{"compound": "AgCsB2Br8", "space_group": "P-3, no. 147", "method": "r2SCAN+rVV10", "Cs 5p PDOS per atom integrated over occupied states": 6.0, "occupied Cs 5p band centre relative to the VBM [eV]": -6.87, "Ag 4d PDOS per atom integrated over occupied states": 9.9, "occupied Ag 4d band centre relative to the VBM [eV]": -2.03, "B 2p PDOS per atom integrated over occupied states": 2.2, "Br 4p PDOS per atom integrated over occupied states": 5.2}
{"compound": "thallium yttrium gallium iodide (Tl2YGaI6)", "space_group": "R3, no. 146", "method": "r2SCAN+rVV10", "Ga 4p PDOS per atom integrated over occupied states": 1.1, "I 5p PDOS per atom integrated over occupied states": 5.3, "occupied I 5p band centre relative to the VBM [eV]": -1.92}
{"compound": "C6H6Li2O6", "space_group": "C2/m", "method": "r2SCAN+rVV10", "H 1s PDOS per atom integrated over occupied states": 0.5, "occupied H 1s band centre relative to the VBM [eV]": -6.96, "C 2p PDOS per atom integrated over occupied states": 2.5, "occupied C 2p band centre relative to the VBM [eV]": -5.36, "O 2p PDOS per atom integrated over occupied states": 4.8, "occupied O 2p band centre relative to the VBM [eV]": -4.13}
{"compound": "intermetallic BaCu2Sn2", "space_group": "I4/mmm, no. 139", "method": "r2SCAN", "Ba 5p PDOS per atom integrated over occupied states": 6.0, "barium 5p band centre (filled states only, Fermi level at zero) [eV]": -13.44, "Cu 3d PDOS per atom integrated over occupied states": 9.8, "copper 3d band centre (filled states only, Fermi level at zero) [eV]": -3.01, "Sn 5s PDOS per atom integrated over occupied states": 1.6, "tin 5s band centre (filled states only, Fermi level at zero) [eV]": -7.32}
{"compound": "titanium niobium tin carbide (TiNbSnC)", "space_group": "P-3m1, no. 164", "method": "r2SCAN", "Sn 5p PDOS per atom integrated over occupied states": 2.8, "tin 5p band centre (filled states only, Fermi level at zero) [eV]": -3.66, "C 2p PDOS per atom integrated over occupied states": 3.3, "carbon 2p band centre (filled states only, Fermi level at zero) [eV]": -4.20}
{"compound": "ZrAgCsSe2S", "space_group": "P21/m, no. 11", "method": "r2SCAN+rVV10", "Cs 5p PDOS per atom integrated over occupied states": 6.0, "occupied Cs 5p band centre relative to the VBM [eV]": -8.39, "Ag 4d PDOS per atom integrated over occupied states": 9.8, "occupied Ag 4d band centre relative to the VBM [eV]": -3.97, "Zr 4d PDOS per atom integrated over occupied states": 2.6, "Se 4p PDOS per atom integrated over occupied states": 4.8}
{"compound": "C5H5AgClN3O3", "space_group": "P21212, no. 18", "method": "r2SCAN+rVV10", "N 2p PDOS per atom integrated over occupied states": 3.2, "occupied N 2p band centre relative to the VBM [eV]": -6.39, "H 1s PDOS per atom integrated over occupied states": 0.6, "occupied H 1s band centre relative to the VBM [eV]": -6.98, "Cl 3p PDOS per atom integrated over occupied states": 5.0, "occupied Cl 3p band centre relative to the VBM [eV]": -4.11}
{"compound": "Y4GeSbSe2", "space_group": "P2/m", "method": "r2SCAN+rVV10", "Y 4d PDOS per atom integrated over occupied states": 2.0, "Ge 4s PDOS per atom integrated over occupied states": 1.4, "germanium 4s band centre (filled states only, Fermi level at zero) [eV]": -8.36, "Ge 4p PDOS per atom integrated over occupied states": 3.3, "germanium 4p band centre (filled states only, Fermi level at zero) [eV]": -1.92, "Sb 5s PDOS per atom integrated over occupied states": 1.5}
{"compound": "lanthanum rhodium silicide (La2RhSi2)", "space_group": "C2/m, no. 12", "method": "r2SCAN", "Si 3p PDOS per atom integrated over occupied states": 2.9, "silicon 3p band centre (filled states only, Fermi level at zero) [eV]": -2.44}
{"compound": "PdTi8Si2Sb4", "space_group": "I-42m, no. 121", "method": "r2SCAN", "Ti 3d PDOS per atom integrated over occupied states": 3.0, "titanium 3d band centre (filled states only, Fermi level at zero) [eV]": -1.60, "Pd 4d PDOS per atom integrated over occupied states": 9.4, "palladium 4d band centre (filled states only, Fermi level at zero) [eV]": -3.42, "Si 3p PDOS per atom integrated over occupied states": 3.1, "silicon 3p band centre (filled states only, Fermi level at zero) [eV]": -3.71}
{"compound": "Ti5NbZn6", "space_group": "Immm", "method": "r2SCAN", "Ti 3d PDOS per atom integrated over occupied states": 3.2, "titanium 3d band centre (filled states only, Fermi level at zero) [eV]": -1.45, "Nb 4d PDOS per atom integrated over occupied states": 5.0, "niobium 4d band centre (filled states only, Fermi level at zero) [eV]": -1.73, "Zn 3d PDOS per atom integrated over occupied states": 9.9, "zinc 3d band centre (filled states only, Fermi level at zero) [eV]": -7.22}
{"compound": "AcI2F", "space_group": "R3m, no. 160", "method": "r2SCAN+rVV10", "Ac 6d PDOS per atom integrated over occupied states": 1.4, "occupied Ac 6d band centre relative to the VBM [eV]": -3.16, "Ac 5f PDOS per atom integrated over occupied states": 0.5, "occupied Ac 5f band centre relative to the VBM [eV]": -2.83, "I 5p PDOS per atom integrated over occupied states": 5.2, "occupied I 5p band centre relative to the VBM [eV]": -1.04}
{"compound": "Ti4Zn3Ga", "space_group": "Pmmm", "method": "r2SCAN", "Ga 4p PDOS per atom integrated over occupied states": 3.0, "gallium 4p band centre (filled states only, Fermi level at zero) [eV]": -2.91}
{"compound": "thallium magnesium tin chloride (Tl3Mg2SnCl9)", "space_group": "P-3m1, no. 164", "method": "r2SCAN+rVV10", "Tl 6s PDOS per atom integrated over occupied states": 2.0, "occupied Tl 6s band centre relative to the VBM [eV]": -4.03, "Tl 6p PDOS per atom integrated over occupied states": 0.6, "Sn 5s PDOS per atom integrated over occupied states": 1.9, "occupied Sn 5s band centre relative to the VBM [eV]": -4.17, "Sn 5p PDOS per atom integrated over occupied states": 1.3}
{"compound": "Zn2AlTe4", "space_group": "P-42m", "method": "r2SCAN+rVV10", "Zn 3d PDOS per atom integrated over occupied states": 10, "zinc 3d band centre (filled states only, Fermi level at zero) [eV]": -6.73, "Al 3p PDOS per atom integrated over occupied states": 1.9, "Te 5s PDOS per atom integrated over occupied states": 1.8, "tellurium 5s band centre (filled states only, Fermi level at zero) [eV]": -10.80, "Te 5p PDOS per atom integrated over occupied states": 4.7}
{"compound": "tetragonal double perovskite TaHoBa2O6", "method": "r2SCAN", "O 2p PDOS per atom integrated over occupied states": 5.1, "occupied O 2p band centre relative to the VBM [eV]": -1.65}